Calculated properties

Calculations on the reaction O-H* + HfI4 → O-HfI3* + HI at a full inhibitor layer of trimethoxy(propyl)silane (bound by Si(nPr)(OMe)3 + H* → SiC5H13O2* + CH4O; 2.8 per nm²) on amorphous SiO2 with 4.1 OH per nm² (1.45 nm² cell) with HSE06-D3(BJ)//r2SCAN+rVV10 (remark: not checked against measurements; one patch of a glass that a learned potential made; the slab has a lower form) yield an apparent barrier (transition state vs. separated reactants) of 1.09 eV, an activation energy Ea referenced to the adsorbed state of 1.77 eV, an ETS(inhibited) − ETS(uninhibited), each at its best site of 2.03 eV, a ΔE_rxn (separated reactants → adsorbed products) of 1.08 eV and an overall reaction energy, separated reactants to separated products of 0.59 eV.
With optB88-vdW//r2SCAN+rVV10, we obtain for the reaction HfCl4 → HfCl3* + Cl* at a full inhibitor layer of hexafluoroacetylacetone (enol) (bound by Hhfac → C5HO2F6* + ½ H2; 2.7 per nm²) on clean Cu(111) surface (cell footprint 1.48 nm²) (remark: not checked against measurements; the inhibitors move aside, over an unknown barrier; the top may be a constrained point on the way into the layer) an apparent barrier (transition state vs. separated reactants) of 0.50 eV and an ETS(inhibited) − ETS(uninhibited), each at its best site of 1.21 eV.
Calculations on the reaction [C7H5O2]* + Ru(tmm)(CO)3 → [C7H5O2]Ru(tmm)(CO)2* + CO (Ru(tmm)(CO)3 = tricarbonyl(trimethylenemethane)ruthenium) at a full inhibitor layer of benzoic acid (bound by PhCOOH + NH2* → C7H5O2* + NH3; 4.3 per nm²) on non-crystalline Si₃N₄ with 4.3 surface NH₂ and 4.3 surface NH per square nanometer (cell footprint 1.16 nm²) with r2SCAN+rVV10 (remark: not checked against measurements; from a constrained structure, not a true saddle; its edge-sharing tetrahedra may be unusually reactive; one patch of a glass that a learned potential made; the slab has a lower form) yield an apparent barrier (transition state vs. separated reactants) of 4.99 eV and an activation energy Ea referenced to the adsorbed state of 5.48 eV.
Calculations on the reaction Ru(EtCp)2 → C14H17Ru* + H* (by C-H scission; Ru(EtCp)2 = bis(ethylcyclopentadienyl)ruthenium) at a full inhibitor layer of butylphosphonic acid (bound by BuPO3H2 → PC4H10O3* + ½ H2; 5.9 per nm²), less one molecule per cell, on clean Mo(110) surface (cell footprint 1.54 nm²) with r2SCAN+rVV10 (remark: not checked against measurements; a structure isn't fully relaxed; from a constrained structure, not a true saddle; the reference layer relaxed to a lower form) yield an apparent barrier (transition state vs. separated reactants) of 3.62 eV, an activation energy Ea referenced to the adsorbed state of 4.28 eV and an ETS(inhibited) − ETS(uninhibited), each at its best site of 6.71 eV.
With optB88-vdW//r2SCAN+rVV10, we obtain for the reaction HfCl4 → HfCl4* (between the inhibitors) at a full inhibitor layer of butanal (bound by butanal → C4H7O* + ½ H2; 3.8 per nm²) on clean Ru(0001) surface (cell footprint 1.57 nm²) (remark: not checked against measurements; the inhibitors move aside, over an unknown barrier; the top may be a constrained point on the way into the layer) an apparent barrier (transition state vs. separated reactants) of -0.56 eV and an activation energy Ea referenced to the adsorbed state of 0.04 eV.
With optB88-vdW//r2SCAN+rVV10, we obtain for the reaction O-H* + MoCl5 → O-MoCl4* + HCl at a full inhibitor layer of butylsilane (bound by SiH3(nBu) + H* → SiC4H11* + H2; 2.7 per nm²) on amorphous Al2O3 with 7.2 OH per nm² (1.11 nm² cell) (remark: not checked against measurements; an unconfirmed saddle; one patch of a glass that a learned potential made; the slab has a lower form) an apparent barrier (transition state vs. separated reactants) of 0.05 eV, an activation energy Ea referenced to the adsorbed state of 1.21 eV and an ETS(inhibited) − ETS(uninhibited), each at its best site of 1.28 eV.
With r2SCAN+rVV10, we obtain for the reaction MoCl5 → MoCl4* + Cl* at a full inhibitor layer of (dimethylamino)trimethylsilane (bound by SiMe3(NMe2) → SiC5H14N* + ½ H2; 2.0 per nm²) on clean Co(0001) surface (cell footprint 1.47 nm²) (remark: not checked against measurements; an unconfirmed saddle; the inhibitors move aside, over an unknown barrier) an apparent barrier (transition state vs. separated reactants) of -4.29 eV and an activation energy Ea referenced to the adsorbed state of 0.36 eV.
With HSE06-D3(BJ)//r2SCAN+rVV10, we obtain for the reaction [C4H9S]* + MoCl5 → Cl* + [C4H9S]MoCl4 at a full inhibitor layer of butanethiol (bound by BuSH + OH* → C4H9S* + H2O; 4.1 per nm²) on OH-terminated a-WO₃ (4.1 OH/nm²) as a model for tungsten native oxide (cell footprint 1.46 nm²) (remark: not checked against measurements; a lower path may exist; an unconfirmed saddle; one patch of a glass that a learned potential made) an apparent barrier (transition state vs. separated reactants) of 0.24 eV and an activation energy Ea referenced to the adsorbed state of 1.04 eV.
With r2SCAN+rVV10, we obtain for the reaction Ru(tmm)(CO)3 → Ru(tmm)(CO)2* + CO* (Ru(tmm)(CO)3 = tricarbonyl(trimethylenemethane)ruthenium) at a full inhibitor layer of trichloro(propyl)silane (bound by Si(nPr)Cl3 → SiC3H7Cl2* + Cl*; 1.7 per nm²) on clean (100)-oriented TiN surface (cell footprint 1.78 nm²) (remark: not checked against measurements; from a constrained structure, not a true saddle) an apparent barrier (transition state vs. separated reactants) of 0.43 eV, an activation energy Ea referenced to the adsorbed state of 1.57 eV and an ETS(inhibited) − ETS(uninhibited), each at its best site of 1.20 eV.
Calculations on the reaction Si-O + H2 → Si-H + H-O of one molecule with one Si-O bond in amorphous Si2N2O (at one 1.64 Å bond picked for a low transition state, with the attacked Si bonded to 1 O and 3 N, and the leaving O to 2 Si at an angle of 115° to the bond) with r2SCAN+rVV10 (remark: barely checked against measurements; a learned potential made the glass; probably about 0.2 eV too low, to judge by coupled cluster on molecules; the attacked bond doesn't fully break) yield a transition-state energy relative to the gas-phase molecule and pristine glass of 1.66 eV and an activation energy Ea from the lowest-energy pre-reaction state at the bond of 1.66 eV.
Calculations on the reaction Hf(NMe2)4 → HfC8H24N4(H)* (in which the surface's O-H bond parts, with what it took from the surface in brackets; Hf(NMe2)4 = tetrakis(dimethylamido)hafnium) at a full inhibitor layer of ethanol (bound by EtOH + OH* → C2H5O* + H2O; 5.9 per nm²) on amorphous HfO₂ film surface with an areal OH density of 6.7/nm² (cell footprint 1.19 nm²) with rev-vdW-DF2//r2SCAN+rVV10 (remark: not checked against measurements; one patch of a glass that a learned potential made) yield an apparent barrier (transition state vs. separated reactants) of 1.75 eV, an activation energy Ea referenced to the adsorbed state of 2.43 eV and an ETS(inhibited) − ETS(uninhibited), each at its best site of 3.63 eV.
With optB88-vdW//r2SCAN+rVV10, we obtain for the reaction [S]* + Mo(C6H6)2 → [S]Mo(C6H6)* + C6H6 at a full inhibitor layer of butanethiol (bound by BuSH → C4H9* + S* + ½ H2; 2.7 per nm²) on clean W(110) surface (cell footprint 1.48 nm²) (remark: not checked against measurements; a structure isn't fully relaxed; an unconfirmed saddle) an apparent barrier (transition state vs. separated reactants) of 1.45 eV.
With r2SCAN on r2SCAN+rVV10 geometries, we obtain for the reaction Si-CH3 + NH3 → Si-NH2 + CH4 of one molecule with one Si-CH3 bond in organosilicate glass (SiCOH) with one methyl group to each Si (modelled as Si22C22O33H66) (at one 1.84 Å bond picked as typical, with the attacked Si bonded to 3 O and 1 C, and the leaving C to 3 H and 1 Si at angles of 109°, 111° and 113° to the bond) (remark: barely checked against measurements; the glass is a bond-switching model; probably about 0.2 eV too low, to judge by coupled cluster on molecules) a transition-state energy relative to the gas-phase molecule and pristine glass of 2.48 eV.
Calculations on the reaction P-O + H2 → P-H + H-O of one molecule with one P-O bond in PSG with a cation fraction P/(P + Si) of 1/9 (model Si₃₂P₄O₇₄) (lowest obtained in a survey of bonds of the same type) with r2SCAN on r2SCAN+rVV10 geometries (remark: barely checked against measurements; the glass is a bond-switching model; probably about 0.2 eV too low, to judge by coupled cluster on molecules; a higher saddle may lie on the way; the H passes by way of another atom) yield a transition-state energy relative to the gas-phase molecule and pristine glass of 2.16 eV.
With rev-vdW-DF2 on r2SCAN+rVV10 geometries, we obtain for the reaction Si-O + H2O → Si-OH + H-O of one molecule with one Si-O bond in amorphous silicon oxycarbide with 9% C and no H (modelled as Si42C10O64) (at one 1.63 Å bond picked as typical, with the attacked Si bonded to 3 O and 1 C, and the leaving O to 2 Si at an angle of 139° to the bond) (remark: barely checked against measurements; the glass is a bond-switching model; other bonds change too; probably about 0.2 eV too low, to judge by coupled cluster on molecules; the highest of 3 saddles) a transition-state energy relative to the gas-phase molecule and pristine glass of 1.88 eV.